When a sheet of MnNiCl4 is calculated with DFT-PBEsol, the E_vac − E_VBM is 5.9 eV.
We ran DFT-PBE on the TiRuNiAl(110) surface (P4mm, no. 99) (4.3 Å thin film) and found that its E_vac − EF is 4.5 eV.
As measured, TiO2 (phase not stated) has an ionisation energy of 7.3 eV. We ran revPBE on the titania-II(100) surface (Pbcn, no. 60) (6.9 Å thin film) and found that its E_vac − E_VBM is 7.7 eV.
When a sheet of Bi3SbSe3Te3 is calculated with DFT-PBE, the theoretical maximum bandgap in the neighbourhood of the Fermi energy is 0.526 eV and the theoretical highest occupied to lowest unoccupied eigenvalue gap is 0.526 eV.